First-principles data

## AuInCr4S8 (F-43m, no. 216), no spin
PBEsol results
atomic volume: 17 A^3/atom

## Pb2GeSiO8 (Cmm2, no. 35)
PET-MAD-S 1.6 (machine-learned potential) results
atomic volume: 11 A^3/atom

## FePd3B2 (Fmm2), on the lattice of FeNi3B2
PBE results
D(E) averaged from about 0.2 eV below to about 0.2 eV above E_F: 0.571 states/eV per atom
spin polarization near the Fermi level: -24.85 %
largest atomic spin magnetic moment: 1.399 Bohr magnetons

## ScSbO4 (Cmmm, no. 65), +5.4% shear strain between [001] and [010]
HSEsol results
theoretical E_gap: 3.0 eV

## WO2, two-dimensional structure
r2SCAN results
ionisation energy: 6.6 eV

## Ba2SrZr3O9 (Cmmm, no. 65)
PBE results
remark: doubtful
hole eff. mass (directional harmonic avg.): 1.225 mₑ

## Cs2SnPbCl3Br3 (Pm, no. 6), at 1.5 GPa
PBE results
theoretical E_gap: 1.2 eV

## ordered CdS0.5Te0.5 (P-4m2, no. 115), +1.5% biaxial strain in the (110) plane
PBE results
energy relative to the unstrained structure: 1.517 meV/atom
mean in-plane stress σ_∥ (positive = tensile): 0.609 GPa

## ordered GeS0.5Te0.5 (Cm, no. 8), +1% biaxial strain in the (001) plane
SevenNet-0 (machine-learned potential) results
atomic volume: 26 A^3/atom

## cubic double perovskite Cs2InSbBr6, -3% biaxial strain in the (111) plane
PET-OMat-S (machine-learned potential) results
energy relative to the unstrained structure: 2.176 meV/atom
mean in-plane stress σ_∥ (positive = tensile): -0.313 GPa

## cubic BaTiO3 (Pm-3m, no. 221), -3.6% uniaxial strain along [110]
LDA results
hole eff. mass (directional harmonic avg.): 0.554 mₑ
energy relative to the unstrained structure: 16.81 meV/atom
σ (uniaxial, tension positive): -12.21 GPa

## Sc2Al3B3N8 (Pm, no. 6), at 4 GPa
r2SCAN results
atomic volume: 9 A^3/atom

## B2 CoAl, -1% uniaxial strain along [111]
MACE-MPA-0 (machine-learned potential) results
remark: without LO-TO splitting
highest optical phonon frequency at Γ: 307 cm^-1

## Pb2TiZrO6 (Fm-3m, no. 225)
r2SCAN results
atomic volume: 13 A^3/atom

## VMnAl2B2 (Amm2, no. 38), -1% biaxial strain in the (001) plane
PBEsol results
cell parameter a: 2.928 Å
unit-cell edge length b: 2.995 Å
unit-cell edge length c: 13.94 Å
calculated density: 4.932 g/cm³
mean nearest-neighbour distance: 2.043 Å
shortest B–X distance (X in the first shell): 1.719 Å

## Au5Bi (R32, no. 155)
PBE results
enthalpy of formation: 0.0 eV atom⁻¹